Relaxed structures from a DFT study of Cr on Si's site at the C core of the 90° Shockley partial in SiC (F-43m)

They can include metastable forms and reference structures, such as a clean host or a free molecule. Learned potentials proposed many of the starting structures, and made any amorphous part.

The defect in the dipole's cell (C288CrSi287, charge -1, net moment 3 μB), relaxed in r2SCAN:
576
Lattice="15.0888 -15.1411 0.0158 16.9147 15.1411 -0.0209 0 0 12.3218" pbc="T T T"
C 8.446 -7.869 0.01
Si 15.61 -7.253 0.005
C 15.645 -5.363 0.006
C 20.924 -5.388 0.009
Si 22.697 -4.788 0.026
Si 6.599 -4.692 0.008
Si 17.433 -4.734 0.006
C 22.744 -2.915 0.028
C 27.828 -2.903 0.011
C 6.523 -2.801 0.004
C 12.195 -2.82 0.001
C 17.539 -2.847 0.005
Si 2.871 -2.195 0.009
Si 14.035 -2.195 0.004
Si 19.343 -2.223 0.002
C 2.613 -0.308 0.031
C 14.295 -0.313 0.006
Si 0.806 0.322 0.002
Si 16.099 0.322 -0.003
Si 6.049 0.361 0.016
C 16.283 2.211 0.001
Si 18.09 2.838 0
Si 12.826 2.899 0.002
C 18.158 4.732 0.002
C 23.556 4.697 0.009
C 12.868 4.765 0.007
Si 19.958 5.349 0.005
Si 25.357 5.342 -0.003
Si 14.632 5.379 0.004
C 9.339 7.241 0
C 14.636 7.256 0.007
C 19.969 7.251 0
Si 11.101 7.858 0.022
Si 16.401 7.888 0
Si 21.758 7.888 0.003
C 16.361 9.776 -0.005
C 21.73 9.792 -0.007
Si 12.817 10.366 0.008
Si 18.125 10.409 -0.009
C 18.027 12.299 -0.017
Si 14.456 12.915 -0.018
Si 10.915 0.501 0.139
Si 23.582 2.755 0.059
C 11.074 9.721 0.051
Si 24.503 -2.298 0.16
C 25.053 -0.489 0.473
Si 8.814 0.505 1.166
C 26.54 -0.469 1.314
C 9.409 -2.729 1.447
C 13.053 -12.93 1.541
Si 14.813 -12.294 1.546
C 14.74 -10.405 1.546
C 20.031 -10.37 1.53
Si 11.141 -9.785 1.546
Si 16.506 -9.772 1.546
C 11.139 -7.871 1.543
C 16.49 -7.886 1.545
C 21.775 -7.886 1.54
Si 18.26 -7.254 1.545
Si 12.934 -7.246 1.546
C 18.288 -5.376 1.547
C 7.55 -5.292 1.544
C 12.968 -5.346 1.547
Si 9.367 -4.657 1.506
Si 14.773 -4.727 1.547
C 20.141 -2.887 1.547
C 14.878 -2.835 1.549
Si 16.698 -2.204 1.543
Si 11.338 -2.149 1.527
C 22.184 -0.44 1.529
C 16.939 -0.319 1.53
Si 18.776 0.304 1.507
Si 30.163 0.316 1.508
C 3.261 2.228 1.531
C 13.65 2.221 1.543
C 18.972 2.195 1.531
C 8.45 2.318 1.466
Si 15.43 2.849 1.543
Si 20.819 2.79 1.535
Si 26.278 2.771 1.531
Si 4.982 2.903 1.516
Si 10.201 2.947 1.526
C 15.498 4.737 1.543
C 20.856 4.704 1.541
C 26.269 4.705 1.53
C 10.221 4.795 1.54
Si 6.697 5.4 1.508
Si 11.99 5.383 1.545
Si 17.28 5.366 1.541
C 17.292 7.259 1.54
C 22.671 7.255 1.544
Si 13.746 7.877 1.547
Si 19.073 7.888 1.538
C 13.709 9.753 1.547
C 19.04 9.787 1.533
Si 15.457 10.398 1.535
Si 20.82 10.431 1.532
C 15.364 12.284 1.521
Si 17.102 12.931 1.521
C 16.881 14.823 1.516
Si 23.545 -7.293 1.553
Si 7.546 -7.227 1.554
C 23.535 -5.448 1.565
Si 20.063 -4.76 1.55
Si 25.277 -4.819 1.628
C 3.822 -2.812 1.553
Si 21.92 -2.284 1.569
Si 26.931 -2.31 1.557
Si 5.607 -2.144 1.566
C 5.334 -0.257 1.612
C 11.757 -0.297 1.59
Si 3.478 0.343 1.562
Si 13.502 0.329 1.561
C 24.467 2.198 1.597
Si 22.666 5.324 1.557
C 11.988 7.244 1.556
C 25.231 -2.972 1.72
Cr 24.1 0.188 2.031
C 9.092 -0.275 2.893
Si 8.6 -2.102 3.02
C 29.264 -0.331 3.007
Si 21.379 0.241 3.03
Si 27.375 0.28 2.963
Si 7.579 2.946 3.015
C 7.58 4.799 3.043
C 15.715 -12.926 3.085
Si 17.463 -12.287 3.09
C 12.055 -10.415 3.084
C 17.395 -10.404 3.086
Si 13.835 -9.78 3.085
Si 19.149 -9.763 3.081
C 8.445 -7.875 3.092
C 13.824 -7.884 3.085
C 19.129 -7.894 3.084
Si 15.608 -7.256 3.085
Si 20.893 -7.28 3.083
Si 10.238 -7.225 3.08
C 15.643 -5.367 3.086
C 20.896 -5.428 3.091
C 10.257 -5.297 3.069
Si 22.662 -4.853 3.102
Si 12.081 -4.701 3.086
Si 17.43 -4.737 3.086
Si 6.651 -4.636 3.091
C 22.648 -3.038 3.114
C 17.529 -2.852 3.085
C 27.836 -2.897 3.095
C 12.164 -2.803 3.097
C 6.644 -2.667 3.09
Si 2.863 -2.198 3.086
Si 14.025 -2.19 3.092
Si 19.324 -2.228 3.083
C 2.621 -0.307 3.084
C 14.296 -0.307 3.113
C 19.548 -0.342 3.065
Si 0.818 0.323 3.067
Si 10.865 0.348 3.092
Si 16.108 0.322 3.088
C 21.684 2.143 3.092
C 11.016 2.238 3.061
C 16.29 2.211 3.08
C 27.246 2.177 3.054
C 5.823 2.35 3.067
Si 23.568 2.732 3.142
Si 18.097 2.836 3.074
Si 29.031 2.823 3.055
Si 12.792 2.855 3.077
C 12.848 4.736 3.084
C 18.164 4.733 3.078
C 23.557 4.682 3.119
Si 25.359 5.334 3.077
Si 9.343 5.399 3.075
Si 14.621 5.364 3.083
Si 19.965 5.351 3.079
C 9.338 7.249 3.084
C 14.628 7.246 3.084
C 19.979 7.262 3.077
Si 11.105 7.85 3.1
Si 16.396 7.882 3.08
Si 21.774 7.903 3.08
C 11.085 9.701 3.124
C 16.357 9.771 3.074
C 21.762 9.83 3.072
Si 12.818 10.364 3.091
Si 18.121 10.406 3.071
C 18.022 12.296 3.061
Si 14.452 12.921 3.051
Si 6.013 0.5 3.214
Si 24.314 -2.338 3.312
C 23.738 -0.607 3.98
Si 8.106 0.51 4.25
C 22.227 -0.528 4.486
C 26.709 -0.385 4.545
C 8.439 2.319 4.55
C 13.039 -12.936 4.617
Si 14.807 -12.301 4.624
C 14.735 -10.41 4.626
C 20.03 -10.367 4.631
Si 11.149 -9.78 4.624
Si 16.503 -9.776 4.626
C 11.14 -7.87 4.62
C 16.486 -7.891 4.626
C 21.777 -7.886 4.624
Si 18.256 -7.26 4.624
Si 23.547 -7.287 4.641
Si 7.544 -7.23 4.632
Si 12.935 -7.247 4.623
C 12.97 -5.351 4.622
C 18.279 -5.385 4.628
C 7.548 -5.297 4.63
Si 20.052 -4.777 4.628
Si 9.363 -4.661 4.621
Si 14.774 -4.73 4.625
C 20.11 -2.913 4.633
C 3.805 -2.832 4.62
C 14.882 -2.841 4.626
C 9.401 -2.732 4.619
Si 21.875 -2.346 4.638
Si 26.95 -2.276 4.629
Si 16.696 -2.206 4.624
Si 5.572 -2.145 4.626
C 16.935 -0.321 4.625
Si 3.417 0.334 4.643
Si 13.438 0.34 4.649
Si 18.744 0.308 4.605
Si 30.145 0.311 4.564
C 3.254 2.228 4.62
C 13.638 2.222 4.622
C 18.956 2.2 4.617
Si 15.428 2.846 4.618
Si 20.793 2.806 4.615
Si 26.337 2.806 4.629
Si 4.978 2.908 4.619
Si 10.196 2.901 4.599
C 15.495 4.734 4.622
C 20.846 4.714 4.624
C 26.282 4.715 4.615
C 10.217 4.765 4.61
Si 22.654 5.334 4.637
Si 6.699 5.397 4.595
Si 11.985 5.371 4.626
Si 17.279 5.362 4.618
C 11.986 7.236 4.637
C 17.29 7.255 4.619
C 22.666 7.259 4.625
Si 13.745 7.869 4.626
Si 19.071 7.883 4.617
C 13.712 9.744 4.625
C 19.036 9.779 4.61
Si 15.457 10.398 4.613
Si 20.813 10.421 4.61
C 15.364 12.287 4.597
Si 17.104 12.932 4.598
C 16.885 14.825 4.579
C 23.544 -5.439 4.651
Si 25.302 -4.834 4.685
C 25.286 -2.996 4.742
Si 11.295 -2.152 4.651
C 5.162 -0.283 4.68
C 11.575 -0.268 4.695
C 24.565 2.137 4.735
Si 24.96 0.243 5.002
C 7.824 -0.283 5.961
C 10.27 -5.325 6.149
Si 8.318 -2.137 6.092
C 19.608 -0.343 6.121
C 29.358 -0.338 6.119
Si 21.475 0.239 6.072
Si 27.558 0.26 6.077
C 21.687 2.147 6.142
C 5.874 2.255 6.144
Si 29.042 2.829 6.149
Si 7.588 2.932 6.102
C 7.58 4.787 6.129
Si 9.345 5.385 6.15
C 18.028 12.298 6.142
Si 14.466 12.909 6.14
C 15.71 -12.927 6.166
Si 17.458 -12.286 6.17
C 12.055 -10.413 6.166
C 17.395 -10.399 6.167
Si 13.836 -9.778 6.167
Si 19.148 -9.745 6.163
C 8.442 -7.879 6.173
C 13.822 -7.883 6.166
C 19.137 -7.873 6.165
Si 15.607 -7.255 6.167
Si 20.907 -7.257 6.164
Si 10.24 -7.239 6.161
C 15.641 -5.365 6.168
C 20.926 -5.387 6.171
Si 22.702 -4.789 6.188
Si 6.599 -4.693 6.169
Si 12.089 -4.714 6.162
Si 17.428 -4.737 6.167
C 22.753 -2.911 6.195
C 27.843 -2.916 6.167
C 6.522 -2.802 6.165
C 12.193 -2.822 6.162
C 17.527 -2.849 6.169
Si 2.871 -2.196 6.168
Si 14.032 -2.197 6.166
Si 19.325 -2.226 6.162
C 2.614 -0.308 6.189
C 14.292 -0.314 6.167
Si 0.809 0.321 6.16
Si 16.094 0.322 6.156
Si 6.049 0.361 6.176
C 16.281 2.211 6.161
C 27.27 2.158 6.158
C 11.073 2.346 6.155
Si 18.088 2.838 6.156
Si 23.543 2.75 6.214
Si 12.827 2.899 6.162
C 18.157 4.731 6.161
C 23.549 4.682 6.181
C 12.868 4.764 6.167
Si 19.956 5.349 6.162
Si 25.351 5.33 6.157
Si 14.632 5.378 6.164
C 9.341 7.236 6.161
C 14.636 7.256 6.166
C 19.968 7.251 6.16
Si 11.104 7.849 6.183
Si 16.4 7.887 6.159
Si 21.757 7.886 6.162
C 11.082 9.707 6.211
C 16.361 9.775 6.154
C 21.729 9.79 6.153
Si 12.823 10.356 6.166
Si 18.125 10.408 6.15
Si 24.522 -2.31 6.317
Si 10.915 0.501 6.3
C 25.086 -0.494 6.806
Si 8.814 0.505 7.326
C 26.606 -0.491 7.49
C 9.408 -2.73 7.609
C 8.45 2.318 7.627
C 13.056 -12.933 7.7
Si 14.815 -12.295 7.706
C 14.74 -10.405 7.706
C 20.032 -10.369 7.691
Si 11.131 -9.803 7.708
Si 16.507 -9.771 7.707
C 11.13 -7.884 7.704
C 16.491 -7.885 7.706
C 21.777 -7.886 7.701
Si 12.929 -7.253 7.707
Si 18.262 -7.252 7.706
Si 23.547 -7.295 7.714
Si 7.544 -7.229 7.715
C 23.542 -5.451 7.724
C 12.964 -5.351 7.708
C 18.291 -5.371 7.707
C 7.548 -5.294 7.705
Si 20.067 -4.755 7.709
Si 9.366 -4.659 7.667
Si 14.77 -4.729 7.709
C 20.146 -2.873 7.706
C 3.821 -2.812 7.713
C 14.874 -2.837 7.712
Si 21.924 -2.277 7.72
Si 26.963 -2.33 7.718
Si 16.692 -2.205 7.706
Si 5.607 -2.144 7.727
Si 11.338 -2.15 7.688
C 22.165 -0.387 7.662
C 16.929 -0.319 7.696
Si 3.478 0.343 7.722
Si 13.502 0.329 7.723
Si 18.754 0.308 7.671
Si 30.176 0.313 7.664
C 3.261 2.228 7.692
C 13.65 2.22 7.704
C 18.962 2.197 7.694
Si 26.268 2.727 7.703
Si 15.43 2.849 7.704
Si 20.8 2.799 7.696
Si 4.983 2.903 7.676
Si 10.202 2.946 7.687
C 15.497 4.737 7.704
C 20.849 4.708 7.703
C 26.245 4.67 7.693
C 10.221 4.793 7.701
Si 22.656 5.328 7.721
Si 6.698 5.4 7.669
Si 11.991 5.38 7.707
Si 17.279 5.366 7.702
C 11.99 7.24 7.719
C 17.291 7.259 7.701
C 22.667 7.255 7.704
Si 13.747 7.874 7.708
Si 19.072 7.888 7.699
C 13.712 9.749 7.709
C 19.039 9.787 7.694
Si 15.46 10.396 7.696
Si 20.819 10.431 7.692
C 15.369 12.281 7.682
Si 17.106 12.93 7.681
C 16.889 14.822 7.673
Si 25.29 -4.835 7.785
C 5.334 -0.257 7.773
C 11.757 -0.298 7.752
C 24.383 2.111 7.806
C 25.261 -2.994 7.868
Si 23.915 0.231 8.036
C 9.092 -0.276 9.054
Si 27.423 0.27 9.111
C 15.716 -12.926 9.246
C 12.054 -10.417 9.244
C 17.396 -10.403 9.246
Si 13.836 -9.78 9.245
Si 19.151 -9.761 9.242
C 13.825 -7.885 9.245
C 19.132 -7.89 9.244
Si 15.609 -7.255 9.246
Si 20.896 -7.275 9.243
Si 10.236 -7.228 9.241
C 15.645 -5.366 9.246
C 20.903 -5.42 9.249
C 10.256 -5.299 9.23
Si 12.08 -4.702 9.247
Si 17.432 -4.735 9.247
C 17.534 -2.849 9.245
Si 2.863 -2.198 9.247
Si 19.327 -2.225 9.245
Si 8.6 -2.102 9.181
C 2.621 -0.307 9.246
C 19.548 -0.337 9.226
C 29.293 -0.334 9.164
Si 0.819 0.323 9.229
Si 21.349 0.263 9.197
C 11.017 2.237 9.222
C 16.288 2.212 9.243
C 27.253 2.17 9.212
C 5.823 2.35 9.228
Si 18.094 2.838 9.24
Si 29.036 2.823 9.213
Si 7.579 2.946 9.175
Si 12.793 2.855 9.239
C 12.848 4.735 9.247
C 18.162 4.734 9.241
C 7.581 4.799 9.204
Si 25.353 5.331 9.24
Si 9.344 5.398 9.236
Si 14.621 5.364 9.245
Si 19.962 5.353 9.244
C 9.339 7.249 9.246
C 14.628 7.246 9.248
C 19.978 7.263 9.239
Si 16.396 7.882 9.242
Si 21.772 7.907 9.241
C 16.357 9.771 9.237
C 21.761 9.832 9.232
Si 18.122 10.406 9.233
C 18.022 12.296 9.224
Si 14.462 12.918 9.214
Si 17.465 -12.287 9.251
C 8.443 -7.878 9.252
Si 22.669 -4.847 9.257
Si 6.651 -4.635 9.251
C 22.674 -3.024 9.255
C 27.848 -2.904 9.263
C 12.163 -2.803 9.258
C 6.644 -2.666 9.25
Si 14.023 -2.19 9.255
C 14.295 -0.307 9.277
Si 10.865 0.348 9.254
Si 16.106 0.323 9.255
C 21.664 2.155 9.26
Si 23.539 2.762 9.337
C 23.548 4.689 9.279
Si 11.107 7.848 9.264
C 11.09 9.698 9.29
Si 12.824 10.36 9.256
Si 24.357 -2.349 9.421
Si 6.013 0.5 9.375
C 23.849 -0.515 9.874
Si 8.106 0.51 10.411
C 22.319 -0.507 10.578
C 26.757 -0.37 10.681
Si 30.148 0.312 10.73
C 8.439 2.32 10.711
C 16.886 14.825 10.744
C 13.043 -12.934 10.776
Si 14.809 -12.299 10.784
C 14.737 -10.408 10.786
C 20.03 -10.366 10.791
Si 11.152 -9.775 10.785
Si 16.505 -9.774 10.787
C 11.142 -7.866 10.78
C 16.489 -7.887 10.786
C 21.778 -7.884 10.784
Si 18.26 -7.255 10.785
Si 23.547 -7.284 10.801
Si 7.544 -7.227 10.793
Si 12.937 -7.245 10.784
C 18.287 -5.377 10.787
C 23.542 -5.434 10.808
C 7.548 -5.295 10.79
C 12.972 -5.349 10.782
Si 20.061 -4.768 10.788
Si 25.297 -4.821 10.843
Si 9.364 -4.66 10.782
Si 14.776 -4.728 10.786
C 20.134 -2.896 10.786
C 3.805 -2.831 10.782
C 14.885 -2.84 10.787
C 9.401 -2.731 10.779
Si 21.909 -2.332 10.781
Si 26.949 -2.263 10.788
Si 11.294 -2.152 10.813
Si 16.701 -2.204 10.787
Si 5.572 -2.144 10.787
C 5.161 -0.282 10.842
C 16.943 -0.319 10.788
Si 3.416 0.335 10.806
Si 13.438 0.341 10.812
Si 18.756 0.31 10.778
C 3.254 2.228 10.781
C 13.638 2.222 10.784
C 18.958 2.202 10.784
Si 15.427 2.847 10.782
Si 20.793 2.808 10.793
Si 26.344 2.815 10.783
Si 4.979 2.908 10.78
Si 10.196 2.902 10.76
C 15.495 4.735 10.784
C 20.846 4.716 10.788
C 26.285 4.721 10.774
C 10.217 4.766 10.772
Si 22.653 5.345 10.803
Si 6.7 5.399 10.755
Si 11.985 5.372 10.789
Si 17.279 5.363 10.782
C 11.986 7.238 10.802
C 17.29 7.255 10.781
C 22.664 7.267 10.784
Si 13.746 7.871 10.79
Si 19.071 7.884 10.78
C 13.712 9.746 10.792
C 19.036 9.78 10.773
Si 15.457 10.399 10.777
Si 20.813 10.422 10.772
C 15.364 12.289 10.764
Si 17.104 12.933 10.762
C 25.271 -2.976 10.894
C 11.575 -0.268 10.857
C 24.569 2.152 10.868
Si 25.003 0.27 11.07
C 7.824 -0.283 12.122
Si 27.545 0.281 12.237
C 15.709 -12.926 12.328
Si 17.457 -12.285 12.331
C 12.061 -10.405 12.326
C 17.395 -10.399 12.328
Si 13.839 -9.774 12.328
Si 19.148 -9.744 12.324
C 13.826 -7.879 12.326
C 19.136 -7.873 12.326
Si 20.906 -7.257 12.325
Si 10.244 -7.233 12.322
C 10.273 -5.321 12.309
Si 12.091 -4.711 12.323
Si 8.318 -2.136 12.253
C 19.648 -0.343 12.275
C 29.347 -0.332 12.286
Si 21.57 0.24 12.256
C 21.717 2.148 12.306
C 27.277 2.177 12.313
C 5.874 2.255 12.305
C 11.073 2.346 12.316
Si 29.046 2.837 12.306
Si 7.588 2.933 12.263
C 7.58 4.788 12.29
Si 9.345 5.388 12.31
